DFT results

Formula & Symmetry & Method & Bulk modulus [GPa] \\
\hline
CdGeO3 & C2/c, monoclinic & DFT-r2SCAN & 108 \\
enargite-type Cu3PS4 & - & DFT-r2SCAN & 88 \\
Ca3PtZn3 & C2/m, monoclinic & DFT-r2SCAN & 44 \\
AgCuF6 & R-3 & DFT-r2SCAN & 32 \\
Sc2Rh5P2 & P4/mmm, tetragonal & DFT-r2SCAN & 189 \\
LaNiAgSi2 & P4/nmm, tetragonal & DFT-r2SCAN & 115 \\
Cu3Au-type TiPt3 & - & DFT-r2SCAN & 259 \\
CuNiTeO6 & P4_2nm, tetragonal & r²SCAN+U & 188 \\
Y4Ni6Al23 & C2/m, monoclinic & DFT-r2SCAN & 106 \\
Ni2Sn & P6_3/mmc, hexagonal & DFT-r2SCAN & 166 \\
Sr2MgSbAs & Cmc2_1, orthorhombic & r²SCAN+rVV10 & 41 \\
La2Te5 & Cmcm & r²SCAN+rVV10 & 47 \\
CdCN3H6I3 & Cc, monoclinic & r²SCAN+rVV10 & 12 \\
LaAu2Zn2 & I4/mmm, tetragonal & DFT-r2SCAN & 93 \\
monoclinic La2SiO5 & - & DFT-r2SCAN & 101 \\
BaPtInSn2 & Imm2, orthorhombic & DFT-r2SCAN & 65 \\
MnFe3Co4 & Im-3m & DFT-r2SCAN & 203 \\
La4Rh3Cu & Pmm2, orthorhombic & DFT-r2SCAN & 70 \\
CoNi2B & Cmcm, orthorhombic & DFT-r2SCAN & 233 \\
NbZn2 & Fd-3m, cubic & DFT-r2SCAN & 156 \\
Zr4SnN2S & P-6m2 & DFT-r2SCAN & 160 \\
TaMoGaC & P-3m1, trigonal & DFT-r2SCAN & 208 \\
Ni2PdSn4 & R-3m, rhombohedral & DFT-r2SCAN & 111 \\
Sc2RhIr & Fm-3m, cubic & DFT-r2SCAN & 166 \\
Hf2N2Se & P-3m1, trigonal & DFT-r2SCAN & 168 \\
Ba2BiInSe5 & Cmc2_1, orthorhombic & r²SCAN+rVV10 & 41 \\
MgCoO2 & P2_1/m, monoclinic & r²SCAN+U & 179 \\
ordered Sn0.2Ge0.8Te & Immm, orthorhombic & r²SCAN+rVV10 & 51 \\
ZrTaTe4 & C2/m & r²SCAN+rVV10 & 31 \\
SrLaGa & Cmcm, orthorhombic & DFT-r2SCAN & 23 \\
B2SO6 & Ibam, orthorhombic & DFT-r2SCAN & 82 \\
BeZnSi2P4 & I-4, tetragonal & DFT-r2SCAN & 97 \\